low-density amorphous InGaZnO4 (5.53 g/cm³), Zn atom (bonded to 4 O; 3.67 Å from the defect) at an O vacancy (charge +2; the missing O was bonded to 2 In and 1 Zn; nearest metals In at 2.2 Å, In at 2.4 Å, Zn at 2.6 Å, Zn at 3.7 Å and Zn at 3.7 Å)
functional: HSE06 on r2SCAN geometries
remark: such values missed their lab check; a learned potential made the glass
nuclear quadrupole coupling constant C_Q of ⁶⁷Zn: -22.0 MHz